compound & symmetry & theory & result \\
\hline
Ag2Rh5 & I4/mmm, tetragonal & DFT-PBEsol & near-Fermi-level density of states (DOS, window half-width ≈ 0.2 eV) 1.148 states/eV per atom; Hill-averaged shear modulus GH 101.4 GPa; E_Hill 263.2 GPa; elastic stiffness coefficient c11 414.2 GPa; elastic stiffness coefficient c12 106.0 GPa; elastic stiffness coefficient c13 157.2 GPa \\
Ba4Mg3Li & P4/mmm, tetragonal & r²SCAN+SOC & near-Fermi-level density of states (DOS, window half-width ≈ 0.2 eV) 0.951 states/eV per atom \\